When the reaction O-H* + ZnMe2 → O-ZnMe* + CH4 (first ligand exchange) on hydroxylated monoclinic HfO2(-111), with 2.3 terminal OH and 2.3 bridging OH per nm² (1.31 nm² cell) is calculated with r2SCAN+rVV10 (remark: the reference surface relaxed to a lower form; charges from the smooth valence density), the Bader charge of the reacting O atom at the transition state is -1.27 e, the Bader charge of the reacting H atom at the transition state is 0.43 e, the Bader charge of the reacting Zn atom at the transition state is 1.05 e and the Bader charge of the reacting C atom at the transition state is -0.41 e. We ran harmonic transition-state theory on RPBE//rev-vdW-DF2 on the reaction Al(CH3CH(CH2)CH3)3* → Al(CH3CH(CH2)CH3)2* + CH3CH(CH2)CH3* on Al/Sc-terminated Al3Sc(111) precovered with 2.0 Me-amd per nm² (2.03 nm² cell, Me-amd: N,N'-dimethylacetamidinate) (remark: the layer rearranges into a higher form than its reference, and a lower one may exist; may be too fast, as any rise to the separated fragments isn't counted; the reactant is unbound in this method, so this means little) and found that its log10 of the forward rate constant in s⁻¹ (200 °C) is 2.6, its log10 of the forward rate constant in s⁻¹ (300 °C) is 4.2 and its log10 of the forward rate constant in s⁻¹ (400 °C) is 5.3. When H$_{i}$ diffusion in MoSi$_{2}$ (#139) (in the (001) plane, along the overall fastest direction, excluding tunneling, 1 bar H$_{2}$ atmosphere, hypothetical dilute solution without compound formation) is calculated with PBEsol + harmonic transition-state theory on rescaled r2SCAN geometries and vibrations (remark: not checked against measurements), the log10 of the permeability in atoms/(m s) (100 °C) is -0.3, the log10 of the permeability in atoms/(m s) (400 °C) is 8.5 and the log10 of the permeability in atoms/(m s) (800 °C) is 12.5. We ran hybrid DFT (HSE06) on interstitial Pd in ZnTe (F-43m) (remark: a lower state may be missing; a further charge may be stable; this method missed its lab check) and found that its highest stable charge is 1 e and its lowest stable charge is 0.00 e. We ran DFT (PBEsol) on Mo at the Σ9 (221)[1$\bar{1}$0] symmetric tilt grain boundary in fcc Ir (GB solute coverage = 1.13 atoms nm⁻²) (remark: the same calculation in r2SCAN missed its lab check) and found that its segregation energy from its most stable site in bulk Ir (negative if bound) (most stable site) is -0.19 eV. We ran ωB97M-V//ωB97X-D3(BJ) on the reactant complex of the gas-phase abstraction Cu(iPr-amd) + NH2 → Cu(CH3CH(CH3)NC(CH3)NC(CH3)CH3) + NH3 (doublet; iPr-amd: N,N'-diisopropylacetamidinate) (remark: not checked against measurements) and found that its enthalpy at 298 K relative to the separated reactants is -185.4 kJ/mol. When a surface Al atom (bonded to 3 N; 2.1 Å below the adsorbate-free surface's top heavy atom) beside intact adsorbed GaMe3 on (0001)-oriented AlN with three-quarters of a monolayer of fluorine atoms, referenced to the topmost aluminum layer (surface coverage 1.00 nm⁻²) is calculated with PBEsol ΔSCF on r2SCAN+rVV10 geometries (remark: its lab check passed, but had no case like this; the slab has an unscreened polarization field; the slab's own field lowers the top's lines by roughly 0.55 eV against the substrate's; at best metastable, as a reacted form is lower; a bond of the surface opens), the core-level Al 2p3/2 binding-energy shift (relative to the substrate's own line) is 0.71 eV. We ran r2SCAN+rVV10 on polar orthorhombic (Pca21) ZrO$_{2}$ with La on 6.25% of the cation sites and Ta on 6.25% of the cation sites (lattice-matched to the polar phase's (001) plane under 0% biaxial strain, own minimum-energy orientation, cation disorder from a single Zr$_{28}$La$_{2}$Ta$_{2}$O$_{64}$ SQS) and found that its mean Bader charge of La is 2.15 e, its mean Bader charge of Zr is 2.69 e, its mean Bader charge of Ta is 3.03 e and its mean Bader charge of O is -1.34 e. We ran LAK on r2SCAN geometries on an In atom (bonded to 5 O; 2.98 Å from the defect) at interstitial H (charge +1; as a hydroxyl; nearest metals In at 2.7 Å, Zn at 2.9 Å, In at 3.0 Å, Zn at 3.0 Å and In at 3.0 Å) in amorphous indium gallium zinc oxide with an atomic ratio of In:Ga:Zn = 2:2:1 (remark: such values missed their lab check, which had only other elements; a learned potential made the glass; includes a lasting rearrangement of the glass) and found that its quadrupole coupling C_Q of ¹¹⁵In is 384 MHz. We ran DFT (r2SCAN) on ruthenium at the coincidence-lattice interface of rhodium (111) with the tantalum-terminated (0001) face of WC-type TaN (1 solute per 1.00 nm², 16:13 surface unit cell match, twist angle 13.9°, TaN strain 1.5% and 1.5%) (remark: this method missed its lab check; an idealized interface, with no sites tried inside the TaN; the host has moments that may be an artifact; the conductor would break within itself first) and found that its Rice-Wang change in the work of separation per solute atom (negative if embrittling) (solute on the Rh fracture surface) is -0.19 eV and its change in the work of separation per area (solute on the Rh fracture surface) is -0.03 J/m². We ran LAK on r2SCAN geometries on an O atom (bonded to 2 Ga and 2 Zn at 1.85 to 2.48 Å) in amorphous ternary oxide containing gallium and zinc in a mole ratio of 5 to 1 (pristine, quenched model 6) (remark: such values missed their lab check; a learned potential made the glass) and found that its quadrupole coupling C_Q of ¹⁷O is 4.60 MHz. When a C atom (bonded to H and 2 C, and to Ru of the surface; one of 4 alike) of intact adsorbed NiCp2 on bare Ru(0001) surface (surface coverage 0.99 nm⁻²) is calculated with r2SCAN on r2SCAN+rVV10 geometries (remark: partly dissociated, with a bond stretched by over 18%), the Bader charge of C (ground state) is -0.14 e, the Bader charge of C (with the core hole, counting its charge) is -1.16 e, the adsorbate's gain of Bader electrons with the core hole (which overstates the charge transfer) is 0.88 and the range of the initial-state C 1s shifts over the like atoms (highest less lowest) is 0.34 eV. When an N vacancy with added OH near the interface of Si3N4 on the polar faces of GaN (1.2 Å into amorphous Si$_{3}$N$_{4}$ from interface 1 (Ga face, (0001), of GaN)) is calculated with DFT (r2SCAN) (remark: one site in one model; the passivant doesn't stay bonded at the defect; not checked against measurements), the binding energy (positive if bound) relative to a free OH radical (charge +2 before and after) is 7.65 eV, the binding energy (positive if bound) relative to a free OH radical (charge +1 before and after) is 5.55 eV, the binding energy (positive if bound) relative to a free OH radical (charge 0 before and after) is 6.27 eV, the binding energy (positive if bound) relative to a free OH radical (Fermi level at the VBM of GaN) is 7.15 eV, the binding energy (positive if bound) relative to a free OH radical (Fermi level at mid-gap of GaN) is 6.46 eV and the binding energy (positive if bound) relative to a free OH radical (Fermi level at the CBM of GaN) is 6.21 eV. We ran optB86b-vdW on r2SCAN geometries on vacancy-mediated nickel diffusion in ZrSi$_{2}$ (#63) (on Zr's site, paired with a Zr vacancy, axes c < a < b, rich limits from the pure elements or spontaneous vacancy formation, competing phases ignored) (remark: the same calculation in r2SCAN missed its lab check; diffusion in real samples may be far faster) and found that its activation energy of diffusion with equilibrium vacancies (Zr-rich) is 6.72 eV and its activation energy of diffusion with equilibrium vacancies (Si-rich) is 4.71 eV. We ran DFT (r2SCAN) on the carbon-zinc pair (C$_{Al}$–Zn$_{Al}$) in alpha-Al$_{2}$O$_{3}$ (#167) (most stable geometry for each charge state) (remark: not checked against measurements) and found that its transition level above valence band (0/-1) is 4.27 eV, its pressure coefficient of the transition level's height above the valence band (0/-1) is -8 meV/GPa and its pressure coefficient of the transition level's depth below the conduction band (0/-1) is 58 meV/GPa. We ran r2SCAN+rVV10 on originally adsorbate-free Si(111) in the (2×2) adatom/rest-atom reconstruction, with 10.4 H nm⁻² added by adsorption (surface area of 1.53 nm² per cell) (remark: a rebuilt layer, which a real surface needn't reach) and found that its number of broken back bonds in the cell is 10.